Within r²SCAN, hexagonal VYGe3 in P6_3/mmc, no. 194 is found to have a 4d orbital population per Y atom (occupied states) of 2.1, an Y 4d-band center vs. E_F (occupied states) of -3.38 eV, a 3d orbital population per V atom (occupied states) of 4.1, a V 3d-band center vs. E_F (occupied states) of -1.71 eV, a 4s orbital population per Ge atom (occupied states) of 1.4 and a Ge 4s-band center vs. E_F (occupied states) of -8.98 eV.